Calculated properties

Calculations on an In atom (bonded to 6 O; 3.23 Å from the defect) at interstitial H (charge -1; as H on metal; nearest metals Zn at 1.7 Å, In at 2.1 Å, Zn at 2.9 Å, Ga at 3.0 Å and In at 3.2 Å) in amorphous InGaZnO4 (a-InGaZnO4) with LAK on r²SCAN geometries (remark: such values missed their lab check, which had only other elements; a learned potential made the glass; usually not the lowest form at this charge; includes a lasting rearrangement of the glass; the sign means little, as η is near 1) yield a quadrupole coupling C_Q of ¹¹⁵In of -109 MHz.